Calculated properties

near-interface Si DB (three Si back bonds) with extra F in SiO$_{2}$/Si(001), distance from interface 2 into the Si: 0.8 Å by r2SCAN meta-GGA (remark: one site in one model; the site was built around H, so may be tight; a lower structure may be missing; not checked against measurements) => binding energy (positive if bound) relative to interstitial F 7.0 Å into the Si (Fermi level at the VBM of Si) 2.53 eV, binding energy (positive if bound) relative to interstitial F 7.0 Å into the Si (Fermi level at mid-gap of Si) 2.91 eV, binding energy (positive if bound) relative to interstitial F 7.0 Å into the Si (Fermi level at the CBM of Si) 2.78 eV